First-principles data

DFT (r2SCAN) predicts that Ru₅Hf₂B₂As (No. 127) has a real dielectric function ε_1(633 nm) of 17 and an imaginary relative permittivity (2nk) at 633 nm of 22.

DFT (r2SCAN) predicts that Sc₆C₂NS₃ (No. 12) has a bulk modulus B_0 of 138 GPa.

DFT (r2SCAN) predicts that BiAgCa₂S₄ (No. 42) has a mean Bader basin volume V_Bader of Ag of 20.3 Å3, a mean Bader basin volume V_Bader of Ca of 13.3 Å3, a mean Bader basin volume V_Bader of Bi of 21.9 Å3 and a mean Bader basin volume V_Bader of S of 28.8 Å3.

DFT (r2SCAN) gives Al₂ScBa₃O₈ (No. 12) a mean Bader effective charge Q_B of Ba of 1.58 e, a mean Bader effective charge Q_B of Sc of 2.12 e, a mean Bader effective charge Q_B of Al of 2.54 e and a mean Bader effective charge Q_B of O of -1.49 e.

r2SCAN+rVV10 shifted to the HSE06 gap gives C4H11NO4 (Pca21) a RI at 589 nm (along a) of 1.60, a refractive index n_b at 589 nm of 1.56 and a n_c(589 nm) of 1.52.

DFT (r2SCAN) gives Ga₂Mo₃TiC₂ (No. 156) a minimum Ti–C interatomic distance of 2.10 Å, a minimum Mo–C interatomic distance of 2.11 Å and a minimum Mo–Ga interatomic distance of 2.73 Å.

DFT (r2SCAN) gives Li5SbS3I2 (Pnnm) a m_h* (∥ a) of 0.82 m_e and a hole effective mass along c of 37 m_e.

DFT (r2SCAN) predicts that CdRh₂La₂ (No. 127) has a mean Bader basin volume V_Bader of La of 21.6 Å3, a mean Bader basin volume V_Bader of Rh of 24.1 Å3 and a mean Bader basin volume V_Bader of Cd of 25.3 Å3.

DFT (r2SCAN) gives Sr₃SbO₆ (No. 148) a minimum Sb–O interatomic distance of 1.98 Å and a minimum Sr–O interatomic distance of 2.44 Å.

r2SCAN+rVV10 predicts that Ni₃CaBa (No. 156) has a spontaneous magnetization of 0.045 T and a Fermi-level spin polarization of -38 %.

DFT (r2SCAN) predicts that Ni₄LaAs₂ (No. 166) has an intraband plasma frequency of 3.93 eV, an rms Fermi velocity ⟨v_F²⟩^(1/2) of 3.87 ×10⁵ m/s, a ρ_0 × λ of 12.9 ×10⁻¹⁶ Ω m², an ω_p,min of 2.24 eV, a maximum plasma energy ħω_p of 4.55 eV and a ρ_0λ along the best axis of 9.55 ×10⁻¹⁶ Ω m².

r2SCAN+U predicts that NiAsO₄·H₂O (No. 15) has a DOS effective mass m_d* of the conduction band of 5.1 m_e, an effective density of states for electrons at room temperature of 2.9e+20 cm^-3, a ΔE to next CB (same spin) of 1.65 eV, a hole effective mass of 3.0 m_e, a hole density-of-states effective mass of 3.0 m_e and an effective DOS N_v (T = 300 K) of 1.3e+20 cm^-3.